Computed values

When one impact of a neutral 25 eV He atom on bare W(100) (incident along the normal, on a line that passes 1.87 Å from W at the top and 0.60 Å from W 1.5 Å below the top, slab at 0 K, depths below the host's highest atom, negative above it) is calculated with r²SCAN molecular dynamics (remark: one trajectory, not a mean), the depth of the projectile at t = 0.4 fs is -2.97 Å, the depth of the projectile at t = 2.3 fs is -2.32 Å, the depth of the projectile at t = 4.1 fs is -1.67 Å, the depth of the projectile at t = 6.1 fs is -1.02 Å, the depth of the projectile at t = 8 fs is -0.37 Å and the depth of the projectile at t = 10.1 fs is 0.27 Å.
When one impact of a neutral 25 eV Ar atom on Si(100)-(2×1), with one F on each dimer atom (incident along the normal, on a line that passes 1.28 Å from F 1.5 Å above the top and 1.26 Å from Si at the top, slab at 0 K, depths below the host's highest atom, negative above it) is calculated with r²SCAN molecular dynamics (remark: one trajectory, not a mean), the depth of the projectile at t = 1.2 fs is -4.49 Å, the depth of the projectile at t = 7.1 fs is -3.84 Å, the depth of the projectile at t = 13.1 fs is -3.19 Å, the depth of the projectile at t = 19.3 fs is -2.55 Å, the depth of the projectile at t = 20.6 fs is -2.42 Å and the depth of the projectile at t = 26.2 fs is -1.92 Å.